Simulation summary

surface-bound Al(N(CH₃)₂)2(Me-amd) on IrAl(110) terminated by both aluminum and iridium atoms, Me-amd: N,N'-dimethylacetamidinate
functional: r2SCAN+rVV10//rev-vdW-DF2
remark: the same calculation in rev-vdW-DF2 missed its lab check on binding energies
adsorption free energy in the harmonic approximation at 200 °C and 10 Pa: -1.16 eV
adsorption free energy in the harmonic approximation at 300 °C and 10 Pa: -0.77 eV
adsorption free energy in the harmonic approximation at 400 °C and 10 Pa: -0.37 eV

bixbyite In₂O₃, Clᵢ diffusion, path: the lowest for long-range travel, charge +1
functional: DFT-r2SCAN
remark: a rival form or path lies close; not checked against measurements
lowest principal value of the migration dipole tensor, P_saddle − ⟨P_ground⟩ with the ground state averaged over its orientations (positive when it dilates the lattice): -4.4 eV
middle eigenvalue of ΔP = P_saddle − ⟨P_ground state⟩, with ⟨ ⟩ the average over orientations (positive for lattice expansion): -1.7 eV
highest principal value of the activation elastic dipole tensor (saddle point minus orientation-averaged ground state, positive for expansion): 8.1 eV